First-principles data

tetragonal Mg2SeS [P-4m2, tetragonal]
functional: r2SCAN
average Bader charge of Mg: 1.66 e
average Bader charge of Se: -1.65 e
average Bader charge of S: -1.68 e

cubic UFrSe3 [Pm-3m, cubic]
functional: r2SCAN+rVV10
distance between the nearest uranium and selenium atoms: 2.74 angstrom
distance between the nearest francium and selenium atoms: 3.87 angstrom

orthorhombic Hg2RbF [Cmcm, orthorhombic]
functional: HSE06
theoretical VBM–CBM gap: 0.5 eV

Au3P [Pmmn]
functional: r2SCAN
gold 5d occupation number per atom: 9.6
gold 5d band centre (filled states only, Fermi level at zero): -4.35 eV
phosphorus 3p occupation number per atom: 3.7
phosphorus 3p band centre (filled states only, Fermi level at zero): -4.28 eV